First-principles data

Q: What does DFT (PBEsol) give for ScAuZnAl in F-43m?
A: The K0 is 113 GPa.

Q: What does MACE-MPA-0 (machine-learned potential) give for orthorhombic Y2Ru2Zn intermetallic in Immm (remark: without LO-TO splitting)?
A: The top zone-centre optical mode is 191 cm^-1.

Task: estimate the r2SCAN meta-GGA result for TiRh2Zn in Pmmm.
Answer: volume per atom 13.9 Å³/atom

Task: estimate the DFT (PBEsol) result for Ga4NPAs2 in Pm.
Answer: lowest zone-center optical phonon frequency (negative if imaginary) 62.71 cm^-1